borosilicate glass with four B to 15 Si (modelled as Si30B8O72), reaction B-O + HF → B-F + H-O of one molecule with one B-O bond, at one 1.37 Å bond picked for a low transition state, with the attacked B bonded to 3 O, and the leaving O to 1 B and 1 Si at an angle of 124° to the bond, with the molecule beside it, before it reacts by r2SCAN+rVV10 (remark: the glass is a bond-switching model) → attacked-B Bader charge 2.44 e, partial charge (Bader) on the leaving O -1.62 e, Bader charge of the molecule-derived F -0.80 e, net Bader charge on the transferring H 0.76 e
amorphous InZnO_x (In/Zn = 1/3), In atom (with a share of the trapped electrons; neighbours O at 2.13, 2.24 and 2.26 Å; nearest metal Zn at 2.66 Å; 2.48 Å from the defect) at interstitial H (charge -1; as a hydroxyl; nearest metals Zn at 2.4 Å, Zn at 2.4 Å, In at 2.5 Å, In at 2.6 Å and Zn at 3.4 Å) by DFT-r2SCAN (remark: such values missed their lab check, which had only other elements; a learned potential made the glass; it may ionize in a larger cell; metals trap two of the electrons, and in HSE06 such forms are almost never as stable as charge +1) → C_Q(¹¹⁵In) -252 MHz, EFG asymmetry parameter η 0.65
FeAl6 [Cmcm], r2SCAN structure, axes b < a < c by PBEsol + Boltzmann transport with a constant mean free path (remark: the same calculation in r2SCAN missed its lab check; a component's sign depends on the scattering that is assumed; so anisotropic that a polycrystal's value can lie far from the mean) → low-field Hall coefficient R<sub>0</sub> for H ∥ a at T = 295 K -1.58 ×10⁻¹⁰ m³/C, ordinary low-field Hall coefficient R<sub>H</sub> for B ∥ b at 295 K (negative for electrons) -6.27 ×10⁻¹⁰ m³/C, ordinary weak-field Hall coefficient at 295 K with the field along the c axis (negative for electron-like carriers) 10.7 ×10⁻¹⁰ m³/C, ordinary ⟨R<sub>H</sub>⟩ (295 K, B → 0, orientation average) 0.952 ×10⁻¹⁰ m³/C
IrSi [#62], O bound to the Si vacancy by RPBE on rescaled r2SCAN geometries (remark: not checked against measurements) → log10 of the vacancy concentration per host atom required to trap 50% of the O at 100 °C -16.6, log10 of the vacancy concentration per host atom required to trap 50% of the O at 400 °C -9.3, log10 of the vacancy concentration per host atom required to trap 50% of the O at 800 °C -5.9
low-cristobalite SiO<sub>2</sub>(101) with 4.9 single silanol groups per square nanometre, reaction O-Hf(NEtMe)2(OH)* + H2O → O-Hf(NEtMe)(OH)2* + HNEtMe (co-reactant's ligand exchange; following O-H* + Hf(NEtMe)4 → O-Hf(NEtMe)3* + HNEtMe and then O-Hf(NEtMe)3* + H2O → O-Hf(NEtMe)2(OH)* + HNEtMe; the grafted Hf is bonded to one O and one OH of the surface), lateral cell area of 1.63 nm² by transition-state theory on HSE06-D3(BJ)//r2SCAN+rVV10 (remark: r2SCAN+rVV10 missed its lab check on barriers; a lower path may exist) → lg(k/s⁻¹), adsorbed state → TS, at 300 °C 7.4, lg(k/s⁻¹), adsorbed state → TS, at 400 °C 8.1
Ta [Im-3m], free-standing 0.65 nm diameter [100] nanowire, 6 atoms per repeat by RPBE on rescaled r2SCAN geometries (remark: this method missed its lab check on elements' work functions) → workfunction ϕ 3.57 eV
Co [#194], freestanding 1.39-nm-thick (0001)-oriented thin film, number of atomic layers N = 7 by RPBE on rescaled PBEsol geometries → electronic density of states at the Fermi energy, N(E<sub>F</sub>) 0.998 states/(eV atom)
oxidative addition Rh(CH<sub>2</sub>CHCH<sub>2</sub>)(CO)(g) + HCl(g) → RhH(CH<sub>2</sub>CHCH<sub>2</sub>)Cl(CO)(g) by PBE0-D3(BJ)//ωB97X-D3(BJ) (remark: the same calculation in ωB97M-V missed its lab check on transition metals' reaction enthalpies) → enthalpy change from reactants to products at 298 K -100.0 kJ/mol
bare Ru(0001), HfI4 adsorbed on a full inhibitor layer of trimethoxy(propyl)silane (bound by Si(nPr)(OMe)3 → SiC6H15O3* + ½ H2; 1.9 per nm²), less one molecule per cell,, 1.57 nm² cell, gas at 10 Pa by transition-state theory on optB88-vdW//r2SCAN+rVV10 (remark: not checked against measurements; with estimated vibrations) → log10 of the equilibrium fractional coverage by the intact molecule at 250 °C, ignoring reactions 0.0
dissociative electron attachment to gas-phase GeFBr yielding GeBr⁻ + F by CCSD(T)//ωB97X-D3(BJ) (remark: not checked against measurements) → thermochemical threshold E<sub>th</sub>(0 K) 3.98 eV
isolated neutral I–Xe atom pair, lowest state found, φ defined by V(r) = (Z_1Z_2e²/4πε_0r)φ(r) by scalar-relativistic r2SCAN (remark: not checked against measurements) → φ(r = 1.4 Å) 0.00283, φ(r = 1.5 Å) 0.00218, φ(r = 1.6 Å) 0.00167, φ(r = 1.8 Å) 0.000992, φ(r = 2 Å) 0.000572, φ(r = 2.2 Å) 0.000320
gas-phase reaction Co(MeCp)(C4H6) → Co(MeCp) + butadiene, C4H6: butadiene by a collision-limit estimate on PBE0-D3(BJ) (remark: not checked against measurements) → upper-limit estimate of log10(k<sub>∞</sub> / s⁻¹) at T = 200 °C -5.6, upper-limit estimate of log10(k<sub>∞</sub> / s⁻¹) at T = 300 °C -1.0, upper-limit estimate of log10(k<sub>∞</sub> / s⁻¹) at T = 400 °C 2.2